r²SCAN+rVV10 run on rhombohedral Cs₄NaPa₃Se₈ in #166 finished: computed Eg (with SOC) = 0.12 eV
r²SCAN+rVV10 run on rhombohedral Ba₈Sb₃AsBr₄ in #166 finished: computed Eg (with SOC) = 0.95 eV
r2SCAN run on LaAu2InSi in P4/nmm finished: computed Eg (with SOC) = 0.00 eV
HSE06 run on Pt3Se2 in R32 finished: computed Eg (with SOC) = 0.00 eV
r2SCAN run on orthorhombic Nb₂Ni₂Sn in #65 finished: computed Eg (with SOC) = 0.00 eV
r2SCAN run on TiW3Fe8 in P3m1 finished: computed Eg (with SOC) = 0.00 eV
r²SCAN+rVV10 run on tetragonal Tl₃Cu₂Br₄Cl₂ in #139 finished: computed Eg (with SOC) = 0.00 eV
r2SCAN run on Sc5Bi2 in Cmcm finished: computed Eg (with SOC) = 0.00 eV
HSE06 run on Li4Y3InS8 in R-3m finished: computed Eg (with SOC) = 2.13 eV
r2SCAN run on V2AuSn in I4/mmm finished: computed Eg (with SOC) = 0.00 eV
r2SCAN run on orthorhombic ErWC₂ in #62 (remark: 4f levels left out) finished: computed Eg (with SOC) = 0.00 eV
r2SCAN run on rhombohedral Pd₁₂PtCu₆ in #148 finished: computed Eg (with SOC) = 0.00 eV
r²SCAN+rVV10 run on orthorhombic CsYbGeS₃ in #63 finished: computed Eg (with SOC) = 0.00 eV
r2SCAN run on orthorhombic Pd₅Pt₂Al in #55 finished: computed Eg (with SOC) = 0.00 eV
r2SCAN run on monoclinic Rb₂Tl₂RhO₆ in #12 finished: computed Eg (with SOC) = 0.00 eV
r²SCAN+rVV10 run on rhombohedral Y₈Si₃PTe₄ in #166 finished: computed Eg (with SOC) = 0.00 eV